fluorite-type SiO2 in Fm-3m by RPBE (remark: doubtful: it includes the strain energy of another functional's geometry) → total energy with respect to the P43212 structure 1387 meV atom⁻¹